When MnP-type NiSi(010) with 7 C/nm² at its interface with another MnP-type NiSi(010) (written bottom/top, parallel close-packed rows) is calculated with DFT-r2SCAN (remark: an idealized interface; a lower structure may exist), the mean net Bader charge on interlayer C is -2.48 e, the shortest C-Si contact is 1.83 angstrom and the shortest C-Ni contact is 1.95 angstrom.
When an isolated pair of neutral P and Se atoms (lowest electronic state found, head-on collision, by centre-of-mass energy) is calculated with scalar-relativistic PBE0 (remark: not checked against measurements), the distance of closest approach r_0 at E = 1000 eV is 0.505 angstrom and the distance of closest approach r_0 at E = 3000 eV is 0.332 angstrom.